At the DFT-HSE06 level, Se_i (intralayer) in free-standing monolayer 1T-PtSe$_2$ (remark: the same atoms are lower as another defect; the spin is unsure; such sites, shapes and spins missed their lab check) shows a net spin moment (charge 0) of 0.0 μB.
At the DFT-HSE06 level, interstitial H near the interface of monoclinic HfO2(001) on amorphous SiO2 (0.6 Å into the monoclinic HfO2 from interface 2, bonded to 1 O at charge +2, bonded to 1 Hf + 1 Si at charge -1) (remark: one site in one model) shows a net spin moment (charge state +2) of 1 μB, a length of the H atom's shortest bond, to O (charge state +2) of 0.981 Å, an intrinsic atomic orbital (IAO) charge of the H atom (charge state +2) of 0.41 e and a largest Hirshfeld spin of one atom, on O (charge state +2) of 0.86 μB.
According to DFT-HSE06, O-deficient site (V_O) with added N close to the a-Al$_2$O$_3$/a-InGaZnO$_4$ interface (6.4 angstroms inside the InGaZnO$_4$ (amorphous) from interface 1) (remark: one site in one model) has a net spin moment (charge state -1) of 0.00 μB, a length of the N atom's shortest bond, to Ga (charge state -1) of 1.912 Å and an intrinsic atomic orbital (IAO) charge of the N atom (charge state -1) of -1.12 e.
At the DFT-HSE06 level, Sb replacing one Sn atom in isolated 1L puckered SnSe (remark: such sites, shapes and spins missed their lab check) shows a net spin moment (charge +1) of 0.0 μB, a distance from the Sb atom to its nearest neighbour, Se (charge +1) of 2.56 Å, a Bader charge of the Sb atom (charge +1) of 1.01 e, a net spin moment (charge 0) of 1 μB, a distance from the Sb atom to its nearest neighbour, Se (charge 0) of 2.56 Å and a Bader charge of the Sb atom (charge 0) of 0.73 e.
According to rev-vdW-DF2 on r2SCAN+rVV10 geometries, one NO molecule on free-standing monolayer h-BN with a six-atom hole (one ring) whose 6 rim atoms each carry one H (at the transition state for passing through) (remark: the molecule can also react with the sheet) has a net spin moment of 1 μB.
At the DFT-HSE06 level, an As dangling bond (backed by one As, one Ga and one In) with O in place of the As near the interface of Al2O3 on As-terminated In0.5Ga0.5As(001) (distance from interface 1 0.9 Å, within In$_{0.5}$Ga$_{0.5}$As, upper (001) face ending in As and adjoining Al$_2$O$_3$) (remark: one site in one model) shows a net spin moment (charge state -1) of 1 μB, a length of the O atom's shortest bond, to Ga (charge state -1) of 1.818 Å, an intrinsic atomic orbital (IAO) charge of the O atom (charge state -1) of -0.83 e and a largest Hirshfeld spin of one atom, on As (charge state -1) of 0.68 μB.
According to DFT-HSE06, O-deficient site (V_O) with added Cl close to the a-HfO$_2$/a-In$_2$O$_3$ interface (5.4 angstroms inside the HfO$_2$ (amorphous) from interface 1) (remark: one site in one model) has a net spin moment (charge state +1) of 0.00 μB, a length of the Cl atom's shortest bond, to Hf (charge state +1) of 2.516 Å and an intrinsic atomic orbital (IAO) charge of the Cl atom (charge state +1) of -0.22 e.
At the DFT-HSE06 level, a near-interface carbon interstitial in SiO$_2$/4H-SiC(11$\bar{2}$0) (a-SiO$_2$, distance to interface 1 = 2.2 Å, q = +2: bonds to 1 O + 1 Si, q = -2: bonds to 1 O + 2 Si) (remark: one site in one model; the defect moves or rebonds away from this site) shows a net spin moment (charge state +2) of 0.00 μB, a length of the C atom's shortest bond, to O (charge state +2) of 1.108 Å and an intrinsic atomic orbital (IAO) charge of the C atom (charge state +2) of 0.34 e.
According to DFT-HSE06, O-deficient site (V_O) with added F close to the a-HfO$_2$/a-InGaZn$_4$O$_7$ interface (5.4 angstroms inside the HfO$_2$ (amorphous) from interface 1) (remark: one site in one model) has a net spin moment (charge state +1) of 0.00 μB, a length of the F atom's shortest bond, to Hf (charge state +1) of 2.192 Å and an intrinsic atomic orbital (IAO) charge of the F atom (charge state +1) of -0.48 e.
According to DFT-HSE06, a near-interfacial (V_O + 2 F) defect in the a-Al$_2$O$_3$/bixbyite In$_2$O$_3$(001) heterostructure (at a depth of 2.4 Å from interface 1 in bixbyite In$_2$O$_3$) (remark: one site in one model) has a net spin moment (charge state 0) of 0.00 μB.
At the DFT-HSE06 level, Si_Mo in free-standing monolayer 2H-MoTe$_2$ (remark: may be a broken-symmetry spin state; such sites, shapes and spins missed their lab check) shows a net spin moment (charge -1) of 1 μB and a net spin moment (charge -2) of 0.0 μB.
According to rev-vdW-DF2 on r2SCAN+rVV10 geometries, Ne/h-BN (one atom on a free-standing monolayer with a single N vacancy) (the relaxed defect's two sides differ, and one is called the upper, in its physisorption well on the upper side) has a net spin moment of 1 μB.
At the DFT-HSE06 level, a Si vacancy near the pseudomorphic Si$_{0.75}$Ge$_{0.25}$/Si(001) interface (Δz = 0.7 Å into Si from interface 1, site with coordination 4 (all Si)) (remark: one site in one model) shows a net spin moment (charge state -2) of 0.00 μB and a shortest distance across the vacancy, Si-Si (charge state -2) of 2.57 Å.
At the DFT-HSE06 level, oxygen vacancy with 2 incorporated fluorine atoms near the interface of amorphous Al$_2$O$_3$ on amorphous InGaZn$_4$O$_7$ (5.2 angstroms inside the Al$_2$O$_3$ (amorphous) from interface 1) (remark: one site in one model) shows a net spin moment (charge state 0) of 0.00 μB.
At the DFT-HSE06 level, a freestanding WSi$_2$N$_4$ monolayer with one inner N atom replaced by Si (remark: the same atoms are lower as another defect; such sites, shapes and spins missed their lab check) shows a net spin moment (charge 0) of 1 μB and a net spin moment (charge -1) of 0.0 μB.
According to DFT-HSE06, Cr on S's site in free-standing monolayer 2H-MoS2 (remark: may be a broken-symmetry spin state; such sites, shapes and spins missed their lab check) has a net spin moment (charge 0) of 4 μB and a net spin moment (charge -1) of 3 μB.